Calculated properties

[r2SCAN] Nb₃Ru₄Zn (space group P4/mmm): unscreened plasma energy of free electrons = 3.45 eV, lowest plasmon = 13.67 eV, sunlight absorbed by an opaque piece = 41 %, daylight through a 10 nm film = 11 %, width of hyperbolic range = 0.00 eV, mean interband ε2 from 800 to 2500 nm = 35
[r2SCAN] CaCoPN (space group P4/nmm): electrons per atom (filled shells, Co 3d) = 8.1, band centre from the Fermi level (filled shells, Co 3d) = -2.31 eV, electrons per atom (filled shells, P 3p) = 3.2, band centre from the Fermi level (filled shells, P 3p) = -5.49 eV, electrons per atom (filled shells, N 2p) = 4.5, band centre from the Fermi level (filled shells, N 2p) = -3.77 eV
[r2SCAN] CaYSe2 (space group P4/mmm): energy of formation = -2.15 eV/atom
[r²SCAN+rVV10] C₁₁H₂₄N₂O₄ (space group P1): calculated least direct gap = 5.58 eV
[r2SCAN] MgFe₄Ge₆ (space group I-42m): resistivity times mean free path along worst axis = 393 ×10⁻¹⁶ Ω m²
[r2SCAN] LiPtBe₄ (space group F-43m): electrons per atom (filled shells, Pt 5d) = 8.8, band centre from the Fermi level (filled shells, Pt 5d) = -3.66 eV
[r²SCAN with spin–orbit coupling] P₁₅H (space group P-1): valence spin splitting = 0.00 meV, valence spin splitting coefficient α = 0.00 eV Å, conduction spin splitting = 0.00 meV, conduction spin splitting coefficient α = 0.00 eV Å
[r2SCAN] Fe₂NiRh (space group Cmmm): colour CIELAB (L*) = 81, colour CIELAB (a*) = -1, colour CIELAB (b*) = 0.00, colour CIELAB (C*) = 1
[r²SCAN+rVV10] C₂₀H₂₄N₂ (space group P-1): mean electron mass = 29.00 m_e
[r2SCAN] La2Ni4CuGe3 (space group P-4m2): interband ε2 (0.5 eV) = 76, interband ε2 (0.75 eV) = 31, interband ε2 (1 eV) = 23, interband ε2 (1.25 eV) = 21, interband ε2 (1.5 eV) = 17, interband ε2 (2 eV) = 17
[r2SCAN] Cs₂LiPO₄ (space group Cmc2₁): elastic constant (C44) = 5.5 GPa, elastic constant (C55) = 16.7 GPa, elastic constant (C66) = 14.8 GPa
[r2SCAN] MgPt₃Zn₂ (space group P4/mmm): interband ε2 (3 eV) = 11, interband ε2 (5 eV) = 6.4
[r²SCAN shifted to the HSE06 gap] LaAgTa₂O₇ (space group I-4m2): onset of direct absorption at 1 per μm = 4.48 eV, calculated onset above band gap = 1.48 eV, onset of direct absorption at 10 per μm = 5.26 eV, direct absorption at 589 nm = 0.00 per μm, efficiency of an ideal solar cell 0.5 μm thick by direct absorption = 0.2 %
[r2SCAN] Ir₅PdAl₆ (space group Cmmm): unscreened plasma energy of free electrons = 3.52 eV, least unscreened plasma energy over polarisations = 2.96 eV, lowest plasmon = 21.39 eV, plasmonic quality −ε1/ε2 at 633 nm = 0.11, sunlight absorbed by an opaque piece = 44 %, daylight through a 10 nm film = 37 %
[r2SCAN] BaSrPdAg (space group F-43m): permittivity at 633 nm (ε1) = 1.1, permittivity at 633 nm (ε2) = 13
[r2SCAN] Sr₂GeS₈O₂₈ (space group P2₁/c): electron density of states mass = 4.8 m_e, effective density of conduction states at 300 K = 2.6e+20 per cm³, distance to the next conduction band = 0.00 eV, hole mass = 13 m_e, hole density of states mass = 13 m_e, effective density of valence states at 300 K = 1.1e+21 per cm³
[r2SCAN] YNiIrGe₂ (space group P4/nmm): states at Fermi level with spin-orbit coupling = 0.34 per eV per atom
[r2SCAN] HfTaO₃N (space group P2₁): quadrupole coupling size (Ta) = 1872 MHz, highest NQR line (Ta) = 386 MHz, field gradient Vzz (N) = -1.35 ×10²¹ V/m², field gradient's asymmetry (N) = 0.98, quadrupole coupling size (N) = 0.665 MHz, highest NQR line (N) = 0.662 MHz
[r²SCAN+rVV10] KYPuCl6 (space group P-31c): site moments (Y) = 0.06 μB, site moments (Pu) = 5.37 μB
[HSE06] RbNa₂UCl₆ (space group R3): calculated least direct gap = 3.21 eV
[r²SCAN+rVV10] Rb₅AuO₂Se (space group P4/mmm): energy above hull = 1 meV/atom, cohesive energy = 3.00 eV/atom, density = 4.29 g/cm³, formation energy with spin-orbit coupling = -1.183 eV/atom
[r2SCAN] Nb₂Co₃Ir₃ (space group Pm): log moment slope with log volume = 2.61, hydrostatic bulk modulus = 245 GPa
[r²SCAN+rVV10] RbSnICl₂ (space group P2₁/m): field gradient Vzz (I) = 37.9 ×10²¹ V/m², field gradient's asymmetry (I) = 0.17, quadrupole coupling size (I) = 631 MHz, highest NQR line (I) = 188 MHz, field gradient Vzz (Cl) = 12.5 ×10²¹ V/m², field gradient's asymmetry (Cl) = 0.06
[r²SCAN+rVV10] Sn₆As₂Te₃S (space group C2/m): band centre from the Fermi level (filled shells, As 4p) = -3.18 eV, electrons per atom (filled shells, Te 5s) = 1.8, band centre from the Fermi level (filled shells, Te 5s) = -11.46 eV, electrons per atom (filled shells, Te 5p) = 4.3, band centre from the Fermi level (filled shells, Te 5p) = -3.03 eV, electrons per atom (filled shells, S 3p) = 4.6